[OFR2] Ca6VO8 [I4/mmm, no. 139], v_O (q = 0) defect (5-fold site), 30-atom supercell, referenced to the pure elements (remark: doubtful: it includes the strain energy of another functional's geometry): defect formation energy = 5.49 eV
[r2SCAN+D3(BJ)] Hg2Zn3Se2Te3 [Cm], neutral Te interstitial, 30-atom cell, from the pure elements (remark: doubtful: it includes the strain energy of another functional's geometry): defect formation energy = 1.95 eV
[r2SCAN+rVV10] NiCu2Si [I-4m2, no. 119], Cu_Ni (q = 0) defect, 32-atom supercell, referenced to the pure elements: defect formation energy = 0.52 eV
[MACE-MPA-0 (machine-learned potential)] RhCu2Al4 [Cmmm], neutral Al vacancy (12-fold site), 42-atom cell, from the pure elements: defect formation energy = 1.81 eV
[r2SCAN-L] LiBa2PtO6 [Fm-3m, no. 225], V_Li (q = 0) defect, 40-atom supercell, referenced to the pure elements: defect formation energy = 4.81 eV
[MACE-MPA-0+D3(BJ) (machine-learned potential)] Hg2Zn2S3Se [Pm], neutral S vacancy (site 2 of 3), 32-atom cell, from the pure elements: defect formation energy = 2.40 eV
[DFT-PBEsol] K3ZrTa2O9 [P-3m1, no. 164], V_K (q = 0) defect (site 2 of 2), 45-atom supercell, referenced to the pure elements: defect formation energy = 4.65 eV
[r2SCAN+rVV10] HfZr3VN5 [I4mm, no. 107], v_N (q = 0) defect (next to 4 V and 2 Zr), 50-atom supercell, referenced to the pure elements (remark: not the ground state; doubtful: it includes the strain energy of another functional's geometry): defect formation energy = 3.29 eV
[DFT-PBEsol] RuCo2Ni3Al6 [I4mm, no. 107], Co_Ni (q = 0) defect (site 3 of 3), 24-atom supercell, referenced to the pure elements: defect formation energy = 0.11 eV
[SevenNet-l3i5 (machine-learned potential)] Ca4AuGa3 [Pmm2], neutral Ca vacancy (next to 2 Au and 5 Ga), 32-atom cell, from the pure elements (remark: doubtful: it relaxed to a cell whose proportions differ from the given one's by over 8%): defect formation energy = 1.92 eV
[DFT-PBEsol] ScIr6Si4 [P-6m2, no. 187], V_Ir (q = 0) defect (11-fold site), 33-atom supercell, referenced to the pure elements: defect formation energy = 1.78 eV
[r2SCAN+rVV10] Sc4PSe2S [P2/m], neutral Sc vacancy (next to 2 P, 1 S and 3 Se), 32-atom cell, from the pure elements: defect formation energy = 2.15 eV
[DFT-HSE06] TiNi2Si6 [P-3m1, no. 164], V_Si (q = 0) defect (next to 1 Ni, 3 Si and 3 Ti), 36-atom supercell, referenced to the pure elements (remark: doubtful: it includes the strain energy of another functional's geometry): defect formation energy = 1.16 eV
[SevenNet-0 (machine-learned potential)] FeRh2Pt [P4/mmm, no. 123], V_Fe (q = 0) defect, 32-atom supercell, referenced to the pure elements: defect formation energy = 1.63 eV
[DFT-PBEsol] HfNb2V3N6 [P3m1, no. 156], Hf_V (q = 0) defect (site 2 of 3), 48-atom supercell, referenced to the pure elements: defect formation energy = -1.17 eV
[DFT-HSE06] RuGaF6 [R-3, no. 148], V_F (q = 0) defect, 32-atom supercell, referenced to the pure elements (remark: doubtful: it includes the strain energy of another functional's geometry): defect formation energy = 4.40 eV
[r2SCAN+D3(BJ)-ATM] Ta5W2VC8 [Cm], neutral W vacancy (site 1 of 2), 48-atom cell, from the pure elements (remark: doubtful: it includes the strain energy of another functional's geometry): defect formation energy = 1.93 eV
[DFT-PBEsol] ScCoPdAl [F-43m, no. 216], Co_Al (q = 0) defect, 32-atom supercell, referenced to the pure elements: defect formation energy = 2.27 eV
[DFT-r2SCAN] NbWMn4 [F-43m, no. 216], N_i (q = 0) defect, 24-atom supercell, referenced to the pure elements: defect formation energy = -0.11 eV
[SOGGA] Cs2HfBrI5 [I4mm, no. 107], H_i (q = 0) defect, 36-atom supercell, referenced to the pure elements (remark: doubtful: it includes the strain energy of another functional's geometry): defect formation energy = 1.91 eV
[DFT-r2SCAN] Ba2Cu4SnSb3 [P-4m2, no. 115], V_Sb (q = 0) defect (5-fold site), 30-atom supercell, referenced to the pure elements: defect formation energy = 2.86 eV
[DFT-PBEsol] CdZn5SSe5 [P3m1, no. 156], V_Se (q = 0) defect (site 2 of 5), 36-atom supercell, referenced to the pure elements: defect formation energy = 3.53 eV
[DFT-PBEsol] Sc5Ir3 [P6_3/mcm, no. 193], O_i (q = 0) defect, 32-atom supercell, Ir-rich conditions: defect formation energy = -5.59 eV
[r2SCAN+D3(BJ)] La2PtGa [P2_1/m, no. 11], N_i (q = 0) defect, 32-atom supercell, referenced to the pure elements: defect formation energy = -1.73 eV